DFT-PBE predicts that NaBaZrBiO6 in P4/nmm (-1.5% axial strain in the [110] direction) has a total energy per atom referenced to zero strain of 2.815 meV atom⁻¹ and a tension-positive uniaxial stress of -3.908 GPa.

GFN1-xTB (tight binding) predicts that Co3NiSi8 in R-3m (biaxial ε_∥ = +3%, (0001) plane) has a total energy per atom referenced to zero strain of 16.75 meV atom⁻¹ and a mean in-plane stress (negative in compression) of 6.178 GPa.

r²SCAN+rVV10 predicts that aluminum oxychloride in Pmmn (-2% axial strain in the [100] direction) has a total energy per atom referenced to zero strain of 4.062 meV atom⁻¹ and a tension-positive uniaxial stress of -4.339 GPa.

DFT-PBE gives Cd2HgS2Se in P3m1 (+1.6% biaxial (0001) strain at constant perpendicular cell length) a total energy per atom referenced to zero strain of 4.451 meV atom⁻¹ and a mean in-plane stress (negative in compression) of 1.712 GPa.

PBE+D3(BJ) predicts that Ga5Al3Se8 in P3m1 (+2.25% shear strain between [1-100] and [0001]) has a total energy per atom referenced to zero strain of 0.365 meV atom⁻¹ and a shear stress σ_s of 0.212 GPa.